Simulation summary

PET-OMAD-S (machine-learned potential) gives In₄PSb₃ [R3m] (-4.5% biaxial strain parallel to (0001)) a strain-induced change in total energy of 36.93 meV atom⁻¹ and a ⟨σ∥⟩ (tension positive) of -4.258 GPa.

r2SCAN+rVV10 predicts that rock-salt PbS (+1.5% strain applied along the [110] axis) has a strain-induced change in total energy of 1.161 meV atom⁻¹ and a uniaxial normal stress (compression negative) of 0.953 GPa.

r2SCAN+rVV10 predicts that theta-Al₂O₃ [C2/m] (-1.5% strain along the [010] axis, no transverse cell relaxation) has a strain-induced change in total energy of 2.914 meV atom⁻¹ and a uniaxial normal stress (compression negative) of -6.779 GPa.

PET-OMAD-S+D3(BJ) (machine-learned potential) predicts that Ga₄TeSeS₂ [Cm] (-1% biaxial strain parallel to (100)) has a strain-induced change in total energy of 1.602 meV atom⁻¹ and a ⟨σ∥⟩ (tension positive) of -1.138 GPa.

MACE-MPA-0 (machine-learned potential) predicts that MoCr7 [I4/mmm] (+2% biaxial strain in the (001) plane) has a strain-induced change in total energy of 15.89 meV atom⁻¹ and a ⟨σ∥⟩ (tension positive) of 9.923 GPa.

PET-OMat-S (machine-learned potential) predicts that FeGa₂Te₄ [P4̄2m] (-3.6% strain along the [001] axis, no transverse cell relaxation) (remark: not the ground state) has a strain-induced change in total energy of 4.868 meV atom⁻¹ and a uniaxial normal stress (compression negative) of -1.484 GPa.

GGA-PBEsol gives CsSrH₂F [P4/mmm] (+3% biaxial strain parallel to (001)) a strain-induced change in total energy of 5.160 meV atom⁻¹ and a ⟨σ∥⟩ (tension positive) of 1.348 GPa.

GGA-PBEsol gives KAuO₂ [Cmcm] (-0.75% biaxial strain parallel to (001)) a strain-induced change in total energy of 0.437 meV atom⁻¹ and a ⟨σ∥⟩ (tension positive) of -0.489 GPa.

PET-MAD-S 1.6+D3(BJ) (machine-learned potential) predicts that epsilon-InSe [P-6m2] (-3% uniaxial strain along [0001], other dimensions held) has a strain-induced change in total energy of 3.778 meV atom⁻¹ and a uniaxial normal stress (compression negative) of -1.453 GPa.

PET-OMat-S (machine-learned potential) predicts that Si [Ia-3] (+1.5% biaxial strain in the (110) plane) has a strain-induced change in total energy of 4.562 meV atom⁻¹ and a ⟨σ∥⟩ (tension positive) of 2.581 GPa.

GGA-PBEsol gives CaZrN2 [R-3m] (+1% biaxial strain in the (0001) plane) a strain-induced change in total energy of 3.382 meV atom⁻¹ and a ⟨σ∥⟩ (tension positive) of 4.173 GPa.

MACE-MPA-0+D3(BJ) (machine-learned potential) predicts that CdI2-type NiO₂ (under +3% shear between [112̄0] and [0001]) (remark: doubtful: it relaxed to a cell whose proportions differ from the given one's by over 8%) has a strain-induced change in total energy of 1.565 meV atom⁻¹ and a shear stress component of 1.367 GPa.

r²SCAN gives Be₆S₅O [P31m] (-0.8% biaxial strain parallel to (0001)) a strain-induced change in total energy of 1.417 meV atom⁻¹ and a ⟨σ∥⟩ (tension positive) of -2.228 GPa.

r²SCAN gives SnSi₆C [Pm] ((100) in-plane biaxial strain of -2.25%, no out-of-plane cell relaxation) a strain-induced change in total energy of 15.31 meV atom⁻¹ and a ⟨σ∥⟩ (tension positive) of -6.126 GPa.

GGA-PBEsol predicts that RbScGeCl₆ [P312] (-1.5% biaxial strain parallel to (101̄0)) has a strain-induced change in total energy of 0.799 meV atom⁻¹ and a ⟨σ∥⟩ (tension positive) of -0.281 GPa.

revTPSS predicts that AgSc₂AsSe₂ [I4̄m2] (+3% strain along the [100] axis, no transverse cell relaxation) has a strain-induced change in total energy of 4.268 meV atom⁻¹ and a uniaxial normal stress (compression negative) of 2.001 GPa.